Simulation summary

Task: estimate the PET-MAD corrected by r2SCAN, by classical dynamics at 300 K result for rhombohedral Ba₃Y₄O₉ (space group R32) (temperature: 1200).
Answer: α_L(300 K) from MD with a DFT-corrected MLIP 10.4 ppm/°C

Task: estimate the r2SCAN result for cubic LaBe₂H₇ (space group Pa3̄) (substrate: CaF2(111)).
Answer: lattice mismatch strain with the CaF₂(111) substrate at the best simple match 7.4 %, ε_misfit on CaF₂(111) (best match with symmetry retained) 24.4 %, lattice mismatch strain with CaF₂(111) for the best simple match that retains symmetry 24.4 % and smallest commensurate supercell area on CaF₂(111) with strain ≤ 2% 90 Å²

Q: What does r2SCAN give for BaAl2S4 (space group Cccm)?
A: The atomic volume is 26 A^3/atom.

Q: What does PBE give for cubic LiLaRuH₆ (space group F4̄3m)?
A: The ρ is 4.55 g/cm^3, the energy relative to competing phases is -128 meV/atom and the atomisation energy per atom is 3.42 eV/atom.